Task: estimate the DFT-r2SCAN result for CoRh4Pt5 (Pmmm, no. 47).
Answer: NN Pt–Pt separation 2.63 Å, minimum cobalt–rhodium bond distance d_min 2.69 Å and NN Rh–Rh separation 2.72 Å

Q: What does r2SCAN+U give for Bi2NiPtO6 (R3, no. 146)?
A: The spacing between the uppermost valence band and the next one of like spin is 0.05 eV.

Q: What does r2SCAN + spin-orbit coupling give for Lu3CuO6 (P-1)?
A: The spin splitting ΔEVB is 0.00 meV, the k-linear spin-splitting coefficient of the valence band is 0.00 eV Å, the spin splitting ΔCB is 0.00 meV and the CB spin-splitting coefficient α is 0.00 eV Å.

Task: estimate the DFT-HSE06 result for KMo3O6(PO4)2 (P21/m).
Answer: calculated bandgap 2.15 eV